First-principles data

* gaseous WCl5(NHMe2), name: pentachloro(dimethylamine)tungsten: G0W0@ωB97X-D3(BJ)//ωB97X-D3(BJ) (remark: not checked against measurements) EB of occupied level 1 (numbered from the HOMO, degenerate levels grouped) 8.3 eV, EB of occupied level 2 (numbered from the HOMO, degenerate levels grouped) 10.6 eV, EB of occupied level 3 (numbered from the HOMO, degenerate levels grouped) 11.0 eV, EB of occupied level 4 (numbered from the HOMO, degenerate levels grouped) 11.3 eV, EB of occupied level 5 (numbered from the HOMO, degenerate levels grouped) 11.4 eV, EB of occupied level 6 (numbered from the HOMO, degenerate levels grouped) 11.5 eV
* gaseous NiI(NH2), name: amidoiodonickel: G0W0@ωB97X-D3(BJ)//ωB97X-D3(BJ) (remark: not checked against measurements) EB of occupied level 1 (numbered from the HOMO, degenerate levels grouped) 9.3 eV, EB of occupied level 2 (numbered from the HOMO, degenerate levels grouped) 9.3 eV, EB of occupied level 3 (numbered from the HOMO, degenerate levels grouped) 9.4 eV, EB of occupied level 4 (numbered from the HOMO, degenerate levels grouped) 9.4 eV, EB of occupied level 5 (numbered from the HOMO, degenerate levels grouped) 10.3 eV, EB of occupied level 6 (numbered from the HOMO, degenerate levels grouped) 10.5 eV
* gaseous AlCl(SH), name: chloro(sulfanyl)aluminium: G0W0@ωB97X-D3(BJ)//ωB97X-D3(BJ) (remark: not checked against measurements) EB of occupied level 1 (numbered from the HOMO, degenerate levels grouped) 8.7 eV, EB of occupied level 2 (numbered from the HOMO, degenerate levels grouped) 10.4 eV, EB of occupied level 3 (numbered from the HOMO, degenerate levels grouped) 11.8 eV, EB of occupied level 4 (numbered from the HOMO, degenerate levels grouped) 12.2 eV, EB of occupied level 5 (numbered from the HOMO, degenerate levels grouped) 12.4 eV, EB of occupied level 6 (numbered from the HOMO, degenerate levels grouped) 13.8 eV
* gaseous SnCl2Br, name: bromodichlorotin: G0W0@ωB97X-D3(BJ)//ωB97X-D3(BJ) (remark: not checked against measurements) EB of occupied level 1 (numbered from the HOMO, degenerate levels grouped) 9.6 eV, EB of occupied level 2 (numbered from the HOMO, degenerate levels grouped) 11.3 eV, EB of occupied level 3 (numbered from the HOMO, degenerate levels grouped) 12.0 eV, EB of occupied level 4 (numbered from the HOMO, degenerate levels grouped) 12.2 eV, EB of occupied level 5 (numbered from the HOMO, degenerate levels grouped) 12.5 eV, EB of occupied level 6 (numbered from the HOMO, degenerate levels grouped) 12.9 eV